DFT results

RPBE on r²SCAN geometries run on (111) generalized stacking fault at the midpoint of the 1/6[11-2] shear in an fcc Ag0.75Au0.25 random solid solution, no segregation (remark: not checked against measurements) finished: generalized stacking fault energy = 84.6 mJ/m²
r²SCAN run on the midpoint of the slip by 1/2[1-11] on (110) in a random bcc W0.5Mo0.5 alloy, without segregation (remark: not checked against measurements) finished: generalized stacking fault energy = 1759 mJ/m²
RPBE on r²SCAN geometries run on (0001) generalized stacking fault at a displacement of ½ × 1/3[1-100] in random hcp Ru0.667Rh0.333, no segregation (remark: not checked against measurements) finished: generalized stacking fault energy = 698 mJ/m²
RPBE on r²SCAN geometries run on (111) generalized stacking fault at the midpoint of the 1/6[11-2] shear in an fcc Cu0.75Au0.25 random solid solution, no segregation (remark: not checked against measurements) finished: generalized stacking fault energy = 117 mJ/m²
r²SCAN run on (111) generalized stacking fault at the midpoint of the 1/6[11-2] shear in an fcc Cu0.25Au0.75 random solid solution, no segregation (remark: not checked against measurements) finished: generalized stacking fault energy = 86.8 mJ/m²
RPBE on r²SCAN geometries run on (0001) generalized stacking fault at a displacement of ½ × 1/3[1-100] in random hcp Ru0.917Al0.083, no segregation (remark: not checked against measurements) finished: generalized stacking fault energy = 721 mJ/m²
RPBE on r²SCAN geometries run on (0001) generalized stacking fault at a displacement of ½ × 1/3[1-100] in random hcp Ru0.917Mo0.083, no segregation (remark: not checked against measurements) finished: generalized stacking fault energy = 830 mJ/m²
PBEsol on r²SCAN geometries run on (111) generalized stacking fault at the midpoint of the 1/6[11-2] shear in an fcc Al0.917Ga0.083 random solid solution, no segregation (remark: not checked against measurements) finished: generalized stacking fault energy = 144 mJ/m²